Computed values

Crystal & Symmetry & Method & Remark & Result \\
\hline
trigonal CdCo₂O₃ & P3m1, trigonal & hybrid DFT (HSE06) & not the ground state & single-crystal elastic constant C44 23.32 GPa; largest on-site spin moment 2.606 μ_B; Voigt-Reuss-Hill Poisson ratio ν_VRH 0.391; polycrystalline longitudinal sound velocity 5.377 km s⁻¹; transverse acoustic velocity v_T in polycrystalline form 2.275 km s⁻¹; elastic-constant Debye temperature T_D 322.9 K \\
tetragonal Sr₄ZnAu & P4/mmm, tetragonal & MACE-MPA-0 (machine-learned potential) & - & single-crystal elastic constant C44 2.55 GPa; Voigt-Reuss-Hill Poisson ratio ν_VRH 0.350 \\
tetragonal Rb₂Mg₂PBi & P4mm, tetragonal & PET-MAD-S 1.6 (machine-learned potential) & - & single-crystal elastic constant C44 12.79 GPa; Voigt-Reuss-Hill Poisson ratio ν_VRH 0.202; polycrystalline longitudinal sound velocity 3.349 km s⁻¹; transverse acoustic velocity v_T in polycrystalline form 2.047 km s⁻¹; elastic-constant Debye temperature T_D 214.4 K \\
ScInAl2N4 & P-4m2 & SevenNet-0 (machine-learned potential) & - & single-crystal elastic constant C44 92.75 GPa; Voigt-Reuss-Hill Poisson ratio ν_VRH 0.313; polycrystalline longitudinal sound velocity 7.742 km s⁻¹; transverse acoustic velocity v_T in polycrystalline form 4.038 km s⁻¹; elastic-constant Debye temperature T_D 573.5 K \\
rhombohedral BaGa₂PbO₆ & R-3, rhombohedral & MACE-MPA-0 (machine-learned potential) & - & single-crystal elastic constant C44 17.86 GPa; Voigt-Reuss-Hill Poisson ratio ν_VRH 0.334; polycrystalline longitudinal sound velocity 4.778 km s⁻¹; transverse acoustic velocity v_T in polycrystalline form 2.385 km s⁻¹; elastic-constant Debye temperature T_D 314.7 K \\
rhombohedral Ga₄Al₂BP₇ & R3m, rhombohedral & PET-OMAD-S (machine-learned potential) & - & single-crystal elastic constant C44 41.82 GPa; Voigt-Reuss-Hill Poisson ratio ν_VRH 0.270; empirical Vickers hardness estimate 7.043 GPa; polycrystalline longitudinal sound velocity 6.493 km s⁻¹; transverse acoustic velocity v_T in polycrystalline form 3.644 km s⁻¹; elastic-constant Debye temperature T_D 453.1 K \\
trigonal Na₂ThBr₆ & P-31m, trigonal & MACE-MPA-0+D3(BJ) (machine-learned potential) & - & single-crystal elastic constant C44 4.45 GPa; Voigt-Reuss-Hill Poisson ratio ν_VRH 0.267 \\
Ti3PtZn2 & P4mm & PET-OMat-S (machine-learned potential) & - & single-crystal elastic constant C44 83.66 GPa; Voigt-Reuss-Hill Poisson ratio ν_VRH 0.339 \\
RbScSbH & P3m1 & SevenNet-0+D3(BJ) (machine-learned potential) & - & single-crystal elastic constant C44 11.05 GPa; Voigt-Reuss-Hill Poisson ratio ν_VRH 0.351; polycrystalline longitudinal sound velocity 2.994 km s⁻¹; transverse acoustic velocity v_T in polycrystalline form 1.433 km s⁻¹; elastic-constant Debye temperature T_D 154.8 K \\
trigonal Sr₂CaTe₃ & P-3m1, trigonal & MACE-MPA-0 (machine-learned potential) & - & single-crystal elastic constant C44 27.52 GPa; Voigt-Reuss-Hill Poisson ratio ν_VRH 0.235; polycrystalline longitudinal sound velocity 3.728 km s⁻¹; transverse acoustic velocity v_T in polycrystalline form 2.193 km s⁻¹; elastic-constant Debye temperature T_D 218.8 K \\
hexagonal AuZn₅ & P-62m, hexagonal & MACE-MPA-0 (machine-learned potential) & - & single-crystal elastic constant C44 30.60 GPa; Voigt-Reuss-Hill Poisson ratio ν_VRH 0.371; polycrystalline longitudinal sound velocity 3.532 km s⁻¹; transverse acoustic velocity v_T in polycrystalline form 1.599 km s⁻¹; elastic-constant Debye temperature T_D 217.0 K \\
rhombohedral Al₅P₃AsSb & R3m, rhombohedral & MACE-MPA-0 (machine-learned potential) & - & single-crystal elastic constant C44 32.75 GPa; Voigt-Reuss-Hill Poisson ratio ν_VRH 0.309; empirical Vickers hardness estimate 5.436 GPa; polycrystalline longitudinal sound velocity 6.478 km s⁻¹; transverse acoustic velocity v_T in polycrystalline form 3.405 km s⁻¹; elastic-constant Debye temperature T_D 400.4 K \\
Zn5S4Te & I-4m2 & SevenNet-0 (machine-learned potential) & - & single-crystal elastic constant C44 30.28 GPa; Voigt-Reuss-Hill Poisson ratio ν_VRH 0.335; polycrystalline longitudinal sound velocity 4.669 km s⁻¹; transverse acoustic velocity v_T in polycrystalline form 2.325 km s⁻¹; elastic-constant Debye temperature T_D 277.4 K \\
rhombohedral gallium trifluoride & R-3c, rhombohedral & PET-OMAD-S (machine-learned potential) & - & single-crystal elastic constant C44 62.35 GPa; Voigt-Reuss-Hill Poisson ratio ν_VRH 0.064; polycrystalline longitudinal sound velocity 4.614 km s⁻¹; transverse acoustic velocity v_T in polycrystalline form 3.150 km s⁻¹; elastic-constant Debye temperature T_D 448.4 K \\
CaScGa & P4/nmm & PET-MAD-S 1.6 (machine-learned potential) & - & single-crystal elastic constant C44 47.69 GPa; Voigt-Reuss-Hill Poisson ratio ν_VRH 0.204; polycrystalline longitudinal sound velocity 5.799 km s⁻¹; transverse acoustic velocity v_T in polycrystalline form 3.538 km s⁻¹; elastic-constant Debye temperature T_D 392.1 K \\
rhombohedral Ga₇As₃Sb₄ & R3m, rhombohedral & DFT-PBEsol & - & single-crystal elastic constant C44 30.62 GPa; Voigt-Reuss-Hill Poisson ratio ν_VRH 0.256; empirical Vickers hardness estimate 5.046 GPa; polycrystalline longitudinal sound velocity 4.312 km s⁻¹; transverse acoustic velocity v_T in polycrystalline form 2.471 km s⁻¹; elastic-constant Debye temperature T_D 275.9 K \\